Formula & Symmetry & Theory & Remark & Result \\
\hline
TiNbRu6 & P4/mmm & DFT (PBEsol) & - & atomic volume 14.0 Å³/atom \\
AgScSe$_{2}$ & P$\bar{4}$2$_{1}$m & DFT (PBEsol) & - & electron effective mass 0.72 m_0 \\
Co$_{4}$Cs$_{2}$Se$_{3}$S & Amm2 & r2SCAN meta-GGA & doubtful & formation enthalpy -0.65 eV atom⁻¹ \\
Zn4Hg2TeSSe4 & C2, monoclinic & HSE06 hybrid DFT & - & computed band gap 1.28 eV \\